## MgPb₂SnSe₂S₂ [P2/m]
r2SCAN results
remark: doubtful: the cell and its end members may not have kept one structure
excess enthalpy over a mechanical mixture of P2/m MgPb₂SnS₄ and P2/m MgPb₂SnSe₄: 18.00 meV atom⁻¹